Computed values

Al5PAs4 in Cm was studied in PBEsol (remark: doubtful), where its electron effective mass equals 0.31 m_e.